{"formula": "TaHoEu2O6", "sg": "P21/c", "xc": "r²SCAN", "volume [Å³ per atom]": 14}
{"formula": "ordered Ga0.5Al0.5BO3", "sg": "R-3", "case": "neutral O monovacancy", "xc": "r²SCAN", "total magnetic moment difference (cell with one vacancy minus perfect cell) [Bohr magnetons]": 0.00}
{"formula": "Al3La2SrO9", "sg": "P-3m1", "case": "(10-12) surface", "xc": "r²SCAN", "surface energy γ [J/m2]": 1.4}
{"formula": "In2TiO5", "sg": "Pnma", "xc": "HSE06", "theoretical min. direct gap [eV]": 3.36}
{"formula": "Ca2MgPd13Si2", "sg": "P4/mmm", "case": "interstitial H", "xc": "r²SCAN", "binding energy (BE) of one additional H atom [eV]": 0.57, "relaxation volume Ω_rel of an interstitial hydrogen atom [Å³]": 2.1, "Δμ_tot of the cell upon incorporation of a single H atom [Bohr magnetons]": 0.00}
{"formula": "Al8NbMo3N16H8", "sg": "Pmm2", "xc": "r²SCAN", "formation energy per atom [eV atom⁻¹]": -1.0}
{"formula": "Ti2V5W5Cd6", "sg": "P4mm", "xc": "r²SCAN", "volume [Å³ per atom]": 17}
{"formula": "Nb3LuO6", "sg": "P6322", "xc": "r²SCAN", "theoretical band gap Eg [eV]": 1.6}
{"formula": "LaI2F", "sg": "I4/m", "case": "(100) surface", "xc": "r2SCAN+rVV10", "surface energy γ [J/m2]": 0.1}
{"formula": "Co8Ta5Ti3Li3Si8", "sg": "Amm2", "xc": "r²SCAN", "volume [Å³ per atom]": 13}
{"formula": "Sc2ZrS4", "sg": "I4/mmm", "case": "(100) surface", "xc": "RPBE", "DFT-RPBE CO adsorption energy [eV]": -0.54}
{"formula": "CoAsO4", "sg": "P3121", "xc": "r2SCAN+U", "formation energy per atom [eV atom⁻¹]": -1.2}
{"formula": "InGa3Se5", "sg": "I212121", "xc": "HSE06", "theoretical band gap Eg [eV]": 0.6}
{"formula": "PtMo5Ge2", "sg": "I4/mcm", "xc": "r²SCAN", "magnetic moment per atom [μB/atom]": 0.0}
{"formula": "InMg2LiTe4", "sg": "I-42m", "case": "start: r²SCAN", "xc": "GW (G0W0@r2SCAN)", "theoretical band gap Eg [eV]": 3.3}
{"formula": "CoFeB8", "sg": "P2/m", "case": "Cu at infinite dilution", "xc": "r²SCAN", "solution energy of Cu [eV]": 1.70, "solution energy of Cu at the solubility limit [eV]": 1.70, "volume change per Cu solute atom [Å³]": 2.0, "heat of solution at saturation minus that from the element [eV]": 0.00}